A sheet of In6Te3Se2S was studied in LAK (remark: doubtful: it includes the strain energy of another functional's geometry), where its mixing enthalpy ΔH_mix with respect to In2TeSe and In2TeS in the same 2D structure equals 2.290 meV atom⁻¹.